Computed values

compound & method & Ir Hirshfeld charge (first reactant) [e] & d(S–H) of the reacting bond in the second reactant [Å] & Mayer bond order of the reacting S-H bond in the second reactant & S Hirshfeld charge (reactant 2) [e] \\
\hline
gas-phase oxidative addition Ir(MeCp) + H2S → IrH(MeCp)(SH) & ωB97X-D3(BJ) & 0.03 & 1.34 & 0.99 & -0.13 \\